DFT results

[AM05] Al5As7In2 (space group I-4m2) (remark: doubtful: it includes the strain energy of another functional's geometry): energy of formation = -0.33 eV/atom
[HSE06] PSeZr (space group Immm): energy of formation = -1.31 eV/atom
[SG4] InSr4Zn (space group P4/mmm): energy of formation = -0.19 eV/atom
[MACE-MPA-0 (machine-learned potential)] Co4Mo (space group I4/m): energy of formation = 0.05 eV/atom
[HSE06] Al2CuIr (space group P63mc): energy of formation = -0.62 eV/atom
[LDA] Al3Ga4P3Sb4 (space group R3m): energy of formation = -0.23 eV/atom
[LDA] H6InLiRu (space group P312): energy of formation = -0.21 eV/atom
[r2SCAN] Ag4CaMgSe8 (space group I-4): energy of formation = -0.46 eV/atom
[PET-OMAD-S (machine-learned potential)] Ag2GaBSe3S (space group P1): energy of formation = -0.28 eV/atom
[PBEsol+D3(BJ)] AgGeLiO3 (space group P212121) (remark: doubtful: it includes the strain energy of another functional's geometry): energy of formation = -1.38 eV/atom
[r2SCAN-L] Ca3Pb2SnTe6 (space group C2/m): energy of formation = -1.13 eV/atom
[r2SCAN] C2SnV3 (space group P63/mmc): energy of formation = -0.47 eV/atom
[HSE06] CuNSr2Zn (space group P4/mmm): energy of formation = -0.16 eV/atom
[r2SCAN] BeCdTe4Zn2 (space group P-4m2): energy of formation = -0.51 eV/atom
[r2SCAN] Cd4PbSTe4 (space group R3m): energy of formation = -0.51 eV/atom
[LDA] InGa2 (space group R-3m): energy of formation = 0.10 eV/atom
[r2SCAN] Al2Cs2N2S (space group C2/m): energy of formation = -0.94 eV/atom
[r2SCAN] Cu2Hg2MgSr (space group P-3m1): energy of formation = -0.23 eV/atom
[HSE06] C4Hf3NbTa4 (space group P1): energy of formation = -0.73 eV/atom
[HSE06] Al4RuZr5 (space group P4/mmm) (remark: doubtful: it includes the strain energy of another functional's geometry): energy of formation = -0.51 eV/atom
[MACE-MPA-0 (machine-learned potential)] B4N2AsP (space group Pm): energy of formation = -0.14 eV/atom
[SCAN] Al4N3Sb (space group Pmm2) (remark: doubtful: it includes the strain energy of another functional's geometry): energy of formation = -0.95 eV/atom
[SevenNet-0 (machine-learned potential)] ordered GaP0.8Sb0.2 (space group R3m): energy of formation = -0.33 eV/atom
[WC] C3HfSn2 (space group P3m1): energy of formation = 0.43 eV/atom
[rSCAN] Ti2Mo2Pt (space group I4/mmm) (remark: doubtful: it includes the strain energy of another functional's geometry): energy of formation = -0.55 eV/atom
[MS-PBEl] HfTe (space group P63mc): energy of formation = -0.19 eV/atom
[SCAN] Al2AsIn4Sb5 (space group P3m1): energy of formation = -0.19 eV/atom
[vdW-DF-cx] CaSc2TiO6 (space group R3) (remark: doubtful: it includes the strain energy of another functional's geometry): energy of formation = -3.60 eV/atom
[r2SCAN] Mg2Pd (space group P-3m1): energy of formation = -0.49 eV/atom
[PET-MAD-S 1.6 (machine-learned potential)] Ge2Li3Rh6Si (space group Immm): energy of formation = -0.74 eV/atom
[PBEsol] PtAu2Zn (space group I-4m2): energy of formation = -0.19 eV/atom
[LDA] VPd2 (space group Cmcm) (remark: doubtful: it includes the strain energy of another functional's geometry): energy of formation = -0.26 eV/atom